Pd diffusion along the Σ11 (113)[1-10] symmetric tilt grain boundary in fcc Rh by DFT-PBEsol (remark: the same calculation in r2SCAN missed its lab check) → sum of migration energy along [1$\bar{1}$0] and any defect formation energy 2.66 eV, sum of migration energy along [33$\bar{2}$] and any defect formation energy 3.64 eV, change in diffusion activation energy from bulk to boundary (direction of lowest activation energy) -1.28 eV, minimum Q$_{gb}$ plus segregation energy, relative to lattice diffusion -1.44 eV